{"formula": "porous carbon-doped oxide (SiCOH) with a methyl-to-silicon ratio of 2:3 (Si27C18O45H54 supercell)", "case": "reaction Si-CH3 + NH3 → Si-NH2 + CH4 of one molecule with one Si-CH3 bond, at one 1.84 Å bond picked for a low transition state and for a low product, with the attacked Si bonded to 3 O and 1 C, and the leaving C to 3 H and 1 Si at angles of 111°, 111° and 111° to the bond", "xc": "r²SCAN+rVV10", "remark": "the glass is a bond-switching model", "ΔE_ZPE (free gas + empty glass → pre-reactive complex) [eV]": 0.04, "ZPE(TS) − ZPE(free gas) − ZPE(empty glass) [eV]": -0.04, "ZPVE correction to the reaction energy (free molecule and guest-free glass as reactants, by-product released to the gas phase) [eV]": 0.00}